Computed values

According to r²SCAN, ZrBi3N (P2/m, No. 10) has a net magnetic moment μ of 0.00 μB/atom.

At the r²SCAN+rVV10 level, PdPtSe3 (P2/c, No. 13) shows a net magnetic moment μ of 0.00 μB/atom.

According to r²SCAN, PbSeO3 (P41) has a net magnetic moment μ of 0.00 μB/atom.

At the r²SCAN level, Na5Ca3SbN (P4mm, No. 99) shows a net magnetic moment μ of 0.00 μB/atom.

At the rVV10 level, In2MoS2 (P63/mmc, No. 194) shows a net magnetic moment μ of 0.00 μB/atom.

According to HSE06+D3, RuO4 (P-43n) has a net magnetic moment μ of 0.00 μB/atom.

At the r²SCAN level, GaAlSe2Br2 (Pm, No. 6) shows a net magnetic moment μ of 0.00 μB/atom.

According to HSEsol, AgNiCoO4 (P2/m, No. 10) has a net magnetic moment μ of 0.00 μB/atom.

According to HSE06, orthorhombic ZnSnN2 (Pna21, No. 33) has a net magnetic moment μ of 0.00 μB/atom.

According to r²SCAN+rVV10, MgB2N2 (R-3m, No. 166) has a net magnetic moment μ of 0.00 μB/atom.

At the r²SCAN+U level, MnS (P63/mmc) shows a net magnetic moment μ of 0.00 μB/atom.

According to r²SCAN, PdCrNbO6 (P-421m, No. 113) (remark: the magnetic order is undecided) has a net magnetic moment μ of 0.00 μB/atom.